non-crystalline HfO₂ with 6.7 surface OH groups per square nanometer, reaction C2H5S* + H2O → EtSH + OH* at a full inhibitor layer of ethanethiol (bound by EtSH + OH* → C2H5S* + H2O; 3.3 per nm²), 1.19 nm² supercell, gas pressure 10 Pa / transition-state theory on r²SCAN+rVV10 (remark: this method missed its lab check on layers' densities and losses; one patch of a glass that a learned potential made; the reference surface relaxed to a lower form; the saddle may be that of another motion) / Arrhenius activation energy of the reaction from the adsorbed state (250 °C): 0.60 eV / log10 of the prefactor of the reaction from the adsorbed state in s⁻¹ (250 °C): 11.5 / log10 of the rate constant of the reaction from the adsorbed state in s⁻¹ (250 °C): 5.6 / log10 of the reverse rate constant in s⁻¹ (250 °C): 6.2 / log10 of the reaction probability per collision (250 °C): -4.4